First-principles data

Compound & Symmetry & System & Method & Remark & Result \\
\hline
cesium rubidium sodium sulfide CsRbNa2S2 & No. 99 & Cd_Na center, 1 out of 8 & r2SCAN meta-GGA & - & lattice constant a 4.754 Å; lattice constant c 7.826 Å; mean distance from the doped site to its 4 nearest neighbours 2.857 Å; change in volume per atom 1.189 % \\
CaNiGa2 & Cmcm & (001) surface, 10.3 Å film & r²SCAN+rVV10 & - & surface energy 1.4 J/m² \\
La5Ag4Cu intermetallic & No. 123 & (101)-oriented surface, t_film = 10.8 Å & vdW-DF-cx & doubtful: it includes the strain energy of another functional's geometry & surface energy 1.3 J/m² \\
(11-20)-oriented Mg2Cd3S4Se surface & No. 160 & t_film = 6.2 Å & HSE06 hybrid DFT & - & theoretical smallest direct gap 3.076 eV \\
Sc5SiSe3S & No. 8 & - & HSE12s & - & volume 20 Å³ per atom \\
lanthanum aluminum gallium oxide La2AlGaO6 & No. 14 & - & DFT (PBEsol) & - & electron effective mass 0.70 electron masses \\
(11-20)-oriented AlB2-type BaGa2 surface & - & t_film = 13.1 Å & TM & doubtful: it includes the strain energy of another functional's geometry & surface energy 1.0 J/m² \\
lithium thallium chloride Li2TlCl3 & No. 71 & (010)-oriented surface, t_film = 7.7 Å & DFT (PBEsol) & - & surface energy 0.2 J/m² \\
WPt intermetallic & No. 38 & Pd_Pt center (next to 4 Pt and 8 W), 1 out of 18 & HSE06 hybrid DFT & - & substitution energy 0.6 eV \\
titanium cobalt silicide TiCoSi & No. 129 & Si_Co^0 center, 24 atoms per supercell & r2SCAN meta-GGA & - & mean outward shift of the defect site's first shell of neighbours 0.036 Å; largest shift of a host atom 0.132 Å \\
AuAsTe & - & (010) thin film, ~8 Å thick, indexed on the ordered crystal's axes, outermost As replaced by Bi & HSE03 & - & theoretical band gap 0.0 eV \\
Pb4S2SeTe & C2 & neutral Pb interstitial, 32-atom cell, from the pure elements & AM05 & doubtful: it includes the strain energy of another functional's geometry & formation energy 1.8 eV \\